hybrid DFT (HSE06) predicts that a nanosheet of ordered PtSe1.5Te0.5 [C2/m, no. 12] (3 monolayers) (remark: doubtful: this k-mesh is coarse for a metal) has an EA of 4.6 eV. BEEF-vdW predicts that the (110) surface plane of NbTa2TiC4 [P4mm, no. 99] (slab thickness = 11.0 Å) (remark: doubtful: it includes the strain energy of another functional's geometry) has a specific surface energy of 1.7 J/m2. v2-sregTM predicts that the (010) surface plane of Sn4Al2Sr3 [C2/m, no. 12] (slab thickness = 6.8 Å) has a theoretical VBM–CBM gap of 0.0 eV. hybrid DFT (HSE06) gives O substituting for S (site 2 of 2) in BaHf4S8 [R-3m] (1 in 16) (remark: doubtful: it includes the strain energy of another functional's geometry) a substitutional energy of -1.9 eV. MACE-MPA-0 (machine-learned potential) gives the (311) surface plane of Co3V [Pm-3m, no. 221] (slab thickness = 4.2 Å) a specific surface energy of 2.8 J/m2. DFT (r2SCAN) gives neutral Xe at an interstitial site (Xe_i) in AgIrCa2C [P4/mmm, no. 123] (30-atom supercell) a largest displacement of a host atom of 0.962 Å. DFT (PBEsol) predicts that the (100) surface plane of In3Mg8 [C2/m, no. 12] (slab thickness = 14.4 Å) has a specific surface energy of 0.8 J/m2. DFT (r2SCAN) gives the (100) surface plane of gadolinium ditelluride [P4/nmm, no. 129] (slab thickness = 8.8 Å) a net magnetization of 2.3 μB per atom. DFT (PBEsol) gives the (001) surface of VRh [P2/m] (13.0 Å film) a near-Fermi-level density of states (DOS, window half-width ≈ 0.2 eV) of 1.005 states/eV per atom. MACE-MPA-0 (machine-learned potential) gives InNiLa3S7 [P6_3, no. 173] (remark: not the ground state) an enthalpy of formation of -1.5 eV per atom. vdW-DF-cx predicts that PbSnGe10S2Se10 [Cm, no. 8] (remark: doubtful: it includes the strain energy of another functional's geometry) has an enthalpy of formation of -0.3 eV per atom. GAM gives K replacing Na (K_Na) in Au3LiNa2 [P6_3/mmc, no. 194] (1/12 substitution) a near-Fermi-level density of states (DOS, window half-width ≈ 0.4 eV) of 0.289 states/eV per atom. DFT (PBEsol) predicts that nickel(II) sulfate [Cmcm, no. 63] (remark: not the ground state) has a maximum atom-resolved spin moment of 1.626 μB. When it is measured, the ordered moment is 2.1 μB (orthorhombic, for Ni, 4.2 K). SevenNet-0 (machine-learned potential) gives InLaO [P4/nmm, no. 129] an enthalpy of formation of -2.2 eV per atom. DFT (r2SCAN) gives Al7Rh2Ru5 [P2/m, no. 10] a near-Fermi-level density of states (DOS, window half-width ≈ 0.4 eV) of 0.565 states/eV per atom. DFT (LDA) gives Ti replacing Zn (Ti_Zn) (site 1 of 3) in α-zinc phosphide [P4_2/nmc, no. 137] (1/24 substitution) a theoretical HOMO-LUMO energy gap ΔEHL of 0.000 eV. PET-OMat-S (machine-learned potential) predicts that PtCoZr4 [I422, no. 97] has an enthalpy of formation of -0.5 eV per atom. DFT (r2SCAN) predicts that the (100) surface plane of CrB-type YGe (slab thickness = 8.5 Å) has a work function Φ of 3.9 eV. hybrid DFT (HSE06) gives a neutral Br vacancy in a sheet of Ac2SiBr2 (35-atom cell) (remark: doubtful) a work function Φ of 3.8 eV. DFT (r2SCAN) predicts that the (010) surface plane of Cu2Y2O5 [C2/m, no. 12] (slab thickness = 3.9 Å) has an ionization potential of 4.8 eV. rev-vdW-DF2 predicts that a neutral Bi vacancy in Au3InSbBi [P21/m] (24-atom cell, from the pure elements) (remark: doubtful: it includes the strain energy of another functional's geometry) has an E_form of 0.3 eV. r2SCAN+D3(BJ) gives a neutral Zn vacancy defect (v_Zn) in ZnHg3Se2Te2 [R3m, no. 160] (32-atom supercell) a theoretical HOMO-LUMO energy gap ΔEHL of 0.000 eV. hybrid DFT (HSE06) gives a neutral Te vacancy defect (v_Te) in LaBaTe2 [P6_3/mmc, no. 194] (32-atom supercell, referenced to the pure elements) (remark: doubtful: it includes the strain energy of another functional's geometry) an E_form of 4.5 eV. DSH gives a neutral Cl vacancy defect (v_Cl) in MnCs2Cl6 [Fm-3m, no. 225] (36-atom supercell) a theoretical HOMO-LUMO energy gap ΔEHL of 2.998 eV, a total spin moment ms of the cell of 13 μB and a maximum atom-resolved spin moment of 4.122 μB.